a missing oxygen atom with 2 added hydrogen atoms near the interface of SiO2 with the polar faces of GaN (amorphous SiO2 on GaN(000-1) (N face), interface no. 2, 1.4 Å from the interface into the SiO2) was studied in r²SCAN (remark: one site in one model; shallow levels aren't counted; the passivant doesn't stay bonded at the defect; a nearby site is lower; a lower state of another sort isn't counted; includes a wider rearrangement of the stack), where its q(EF = E_VBM), GaN equals 4 e and its stable charge state for the Fermi level at the GaN conduction band minimum equals 0.00 e.
an N vacancy near the interface of a Si3N4 layer on the polar faces of GaN (amorphous Si3N4 on GaN(0001) (Ga face), interface no. 1, 3.4 Å from the interface into the Si3N4) was studied in TASK (remark: one site in one model; shallow levels aren't counted), where its q(EF = E_VBM), GaN equals 1 e and its stable charge state for the Fermi level at the GaN conduction band minimum equals -1 e.